Calculations on the (100) surface of HfO2 (Pca21) (7.8 Å film) with DFT-PBEsol yield a mean distance to the nearest neighbour of 1.986 Å, a distance between the film's outermost nuclei of 7.285 Å and a shortest distance between two atoms of 1.955 Å.